Ti(C6H6)(NH2)* fragmentation step giving Ti(NH2)* + C6H6* on a TiN(100) slab with an N/Ti mixed termination; rev-vdW-DF2 (remark: this method puts whole depositions too far uphill); reaction energy (each species adsorbed separately): 1.73 eV
Si(100)-(2×1):F with one F per dimer atom, etch step (*Si)2(*SiF)CF → the surface without it + CF2(g) (CF2 leaving, with its neighbour's F; C in place of the reacting Si atom), in-plane cell area of 1.18 nm²; RPBE//r2SCAN+rVV10 (remark: r2SCAN+rVV10 missed its lab check on desorption; for the first to leave a perfect terrace); reaction energy (to the separated products): 5.43 eV
Ni(CH2CHCH2)* → Ni(CH2CHCH)* + H* on Al/Ni-terminated NiAl(110) with 6.4 preadsorbed Al(CH3) per nm², A = 0.94 nm²; r2SCAN+rVV10//rev-vdW-DF2 (remark: this method puts whole depositions too far uphill; the layer rearranges into a higher form than its reference, and a lower one may exist; an adsorbed state may be short-lived); reaction energy (each species adsorbed separately): 1.10 eV
reaction MoO(Cp)* → MoO* + (Cp)* on Mo(321); r2SCAN+rVV10//rev-vdW-DF2 (remark: this method puts whole depositions too far uphill); reaction energy (each species adsorbed separately): -0.42 eV
amorphous SiO2 with 4.1 OH per nm², reaction Ru(PhEt)(Et-chd) → Ru(PhEt)* + Et-chd (Ru(PhEt)(Et-chd) = (1-ethyl-1,4-cyclohexadiene)(ethylbenzene)ruthenium) at a full inhibitor layer of (dimethylamino)trimethylsilane (bound by SiMe3(NMe2) + H* → SiC3H9* + C2H7N; 2.8 per nm²), 1.45 nm² cell; HSE06-D3(BJ)//r2SCAN+rVV10 (remark: not checked against measurements; one patch of a glass that a learned potential made; other bonds change too; the slab has a lower form); reaction energy (from the separated reactants to the separated products): 1.65 eV
Al(111) with 0.9 H per nm² on its terrace, etch step *AlH2 + *H → AlH3(g) (the Al is an adatom, and takes H from the terrace), 1.10 nm² cell; rev-vdW-DF2//r2SCAN+rVV10 (remark: not checked against measurements); reaction energy (to the separated products): 0.81 eV; reaction energy (to the adsorbed products, before desorption): -0.52 eV; desorption energy of the gaseous product: 1.32 eV
surface reaction NH3* + F* → NH2* + HF* on the Si-terminated NbSi2(10-12) surface; optB88-vdW//rev-vdW-DF2 (remark: not checked against measurements); reaction energy (each species adsorbed separately): 0.71 eV
Cu (111), bare, reaction MoOCl4 → MoOCl3* + Cl*, supercell area of 0.88 nm²; r2SCAN+rVV10 (remark: not checked against measurements); reaction energy (from the separated reactants to the adsorbed products): -3.20 eV
CHNH* dissociation to CNH* + H* on the RhAl(110) surface exposing both Al and Rh; rev-vdW-DF2 (remark: not checked against measurements); reaction energy (each species adsorbed separately): 0.09 eV
elementary step CHCCHCHCHCHO* + * → CHCCHCCHCHO* + H* on Ru(0001); optB88-vdW//rev-vdW-DF2 (remark: not checked against measurements); reaction energy (each species adsorbed separately): -0.24 eV
the reaction NO* → N* + O* on Ni(111); RPBE//rev-vdW-DF2 (remark: not checked against measurements); reaction energy (each species adsorbed separately): -0.76 eV
hydrogenated amorphous silicon nitride (SiN:H) with 20% H (modelled as Si44N62H26), reaction Si-H + HF → Si-F + H2 of one molecule with one Si-H bond, at one 1.48 Å bond picked for a low transition state, with the attacked Si bonded to H at 1.48, N at 1.71, N at 1.76 and N at 1.79 Å, and the leaving H to 1 Si; rev-vdW-DF2 on r2SCAN+rVV10 geometries (remark: the same calculation in r2SCAN+rVV10 missed its lab check on reaction energies; the glass is a bond-switching model); reaction energy (from the free gas and the empty glass, with the by-product removed to the gas, negative if favourable): -1.39 eV
elementary step AlH(CH3)2Br* + TiBr3* → Ti(CH3)Br3* + AlH(CH3)Br* on the Al-terminated (110) surface of γ-TiAl; r2SCAN+rVV10//rev-vdW-DF2 (remark: this method puts whole depositions too far uphill; a bond is so stretched that an adsorbate may be little more than its pieces; the energy of spin polarization is rev-vdW-DF2's; the slab's lower magnetic state isn't used); reaction energy (each species adsorbed separately): -0.30 eV
MoO2(NH)Br2* → MoO2(HBr)NBr* on the Mo/N-terminated β-Mo2N(001) surface; optB88-vdW//rev-vdW-DF2 (remark: this method puts whole depositions too far uphill); reaction energy (each species adsorbed separately): 1.40 eV
a-Si3N4 with 4.3 NH2/nm² and 4.3 NH/nm², reaction [CH3O3S]* + MoO2Cl2 → Cl* + [CH3O3S]MoO2Cl at a full inhibitor layer of methanesulfonic acid (bound by MeSO3H + NH2* → CH3SO3* + NH3; 3.4 per nm²), supercell area of 1.16 nm²; optB88-vdW//r2SCAN+rVV10 (remark: not checked against measurements; its edge-sharing tetrahedra may be unusually reactive; one patch of a glass that a learned potential made; the slab has a lower form); reaction energy (from the separated reactants to the adsorbed products): -0.13 eV; reaction energy (from the separated reactants to the separated products): 0.89 eV
decomposition of surface-bound SiCl3N(CH3)2 to SiCl2N(CH3)2* and Cl* on Ru/Si-terminated CsCl-type RuSi (110); optB88-vdW//rev-vdW-DF2 (remark: not checked against measurements); reaction energy (each species adsorbed separately): -0.81 eV
a-HfO2 (6.7 OH/nm²), reaction [C6H5S]* + HfCp(NMe2)3 → NMe2* + [C6H5S]Hf(C5H5)(NMe2)2 (HfCp(NMe2)3 = (cyclopentadienyl)tris(dimethylamido)hafnium) at a full inhibitor layer of benzenethiol (bound by PhSH + OH* → C6H5S* + H2O; 4.2 per nm²), less one molecule per cell,, supercell area of 1.19 nm²; rev-vdW-DF2//r2SCAN+rVV10 (remark: not checked against measurements; one patch of a glass that a learned potential made); reaction energy (from the separated reactants to the adsorbed products): -0.55 eV; reaction energy (from the separated reactants to the separated products): -0.06 eV
elementary step *SiIOC(CH3)(CHC(CH3)(O)) → *acac + *SiI over PtSi(011) (Si-terminated, cell with b < a < c), acac: acetylacetonate; r2SCAN+rVV10//rev-vdW-DF2 (remark: not checked against measurements); reaction energy (each species adsorbed separately): 0.78 eV
bare W(110), reaction HfI4 → HfI3* + I* at a full inhibitor layer of (dimethylamino)trimethylsilane (bound by SiMe3(NMe2) → SiC5H14N* + ½ H2; 2.0 per nm²), 1.48 nm² cell; optB88-vdW//r2SCAN+rVV10 (remark: not checked against measurements; the inhibitors move aside, over an unknown barrier); reaction energy (from the separated reactants to the adsorbed products): -1.44 eV
the reaction Al(CH3)2Cl* + ScBr3* → Al(CH3)2BrCl* + ScBr2* on Al/Sc-terminated Al3Sc(111); RPBE//rev-vdW-DF2 (remark: this method puts whole depositions too far uphill); reaction energy (each species adsorbed separately): 0.96 eV
the reaction SiCl2* → SiCl* + Cl* on Si-terminated C49-TiSi2(021) (axes a < c < b); rev-vdW-DF2 (remark: not checked against measurements); reaction energy (each species adsorbed separately): -0.72 eV
bare (100) face of TiC, reaction HfCl4 → HfCl3* + Cl*, supercell area of 1.21 nm²; r2SCAN+rVV10 (remark: not checked against measurements); reaction energy (from the separated reactants to the adsorbed products): -1.21 eV
a-Al2O3 (7.2 OH/nm²), reaction Mo(MeCp)(CO)2(NO) → Mo(MeCp)(CO)(NO)* + CO (Mo(MeCp)(CO)2(NO) = dicarbonyl(methylcyclopentadienyl)(nitrosyl)molybdenum) at a full inhibitor layer of bis(dimethylamino)dimethylsilane (bound by SiMe2(NMe2)2 + H* → SiC4H12N* + C2H7N; 1.8 per nm²), supercell area of 1.11 nm²; ωB97M-V//r2SCAN+rVV10 (remark: not checked against measurements; one patch of a glass that a learned potential made; the slab has a lower form); reaction energy (from the separated reactants to the adsorbed products): 0.14 eV; reaction energy (from the separated reactants to the separated products): 0.32 eV
4H-SiC(0001), with one H on each top Si atom, reaction Si-H* + MoO2Cl2 → Si-MoO2Cl* + HCl, 0.98 nm² cell; ωB97M-V//r2SCAN+rVV10 (remark: not checked against measurements; on the hexagonally stacked one of this polytype's two terraces); reaction energy (from the separated reactants to the adsorbed products): 0.86 eV; reaction energy (from the separated reactants to the separated products): 1.09 eV; desorption energy of the gaseous product: 0.23 eV
clean GaN(11-20) surface, reaction Mg(C5H5)2(g) → MgC5H5* + C5H5* (dissociative adsorption; MgC5H5 goes to the Ga atom and C5H5 to the N atom) at two top atoms that surface each other across a trough (bare Ga and bare N), surface supercell of 1.14 nm²; RPBE//r2SCAN+rVV10 (remark: not checked against measurements; one fragment hasn't reached its own site); reaction energy (from the separated reactants to the product): 1.33 eV
chlorine transfer from adsorbed SiClN(C(CH3)(NCH3))(CH3) to the Co/Si-terminated CoSi(100) surface leaving adsorbed SiN(C(CH3)(NCH3))(CH3); optB88-vdW//rev-vdW-DF2 (remark: not checked against measurements); reaction energy (each species adsorbed separately): 0.23 eV
decomposition SiClF2* → SiF2* + Cl* over MnP-structured RhSi (011), Si termination, axes b < a < c; r2SCAN+rVV10//rev-vdW-DF2 (remark: not checked against measurements); reaction energy (each species adsorbed separately): -0.45 eV
the reaction CH2CH(CH)O* → CHCH(CH)O* + H* on Ir(211); RPBE//rev-vdW-DF2 (remark: not checked against measurements); reaction energy (each species adsorbed separately): -0.43 eV
Al(C2H5)3Br* → Al(C2H5)2Br* + C2H5* on Al-terminated Al3Ta(110); rev-vdW-DF2 (remark: this method puts whole depositions too far uphill); reaction energy (each species adsorbed separately): -0.65 eV
H-terminated Si(001)-(2×1) with a subsurface As neighbour (one atom, just below the reaction site), reaction H* + H* → H2(g) (recombinative desorption) at the two atoms of one dimer (Si-H and Si-H), surface supercell of 2.36 nm²; RPBE//r2SCAN+rVV10 (remark: not checked against measurements; its electronic state is in doubt); reaction energy (to the separated products): 0.99 eV; reaction energy (to the adsorbed products, before desorption): 1.02 eV; desorption energy of the gaseous product: -0.02 eV
loss of one H atom from adsorbed CNH2 to the surface, forming CNH* and H*, on Si-terminated CoSi2(111); RPBE//rev-vdW-DF2 (remark: not checked against measurements); reaction energy (each species adsorbed separately): 0.11 eV
dissociation of MoO2Cl* into MoOCl* and O* on Si-terminated hexagonal MoSi2(10-11); RPBE//rev-vdW-DF2 (remark: this method puts whole depositions too far uphill); reaction energy (each species adsorbed separately): 0.08 eV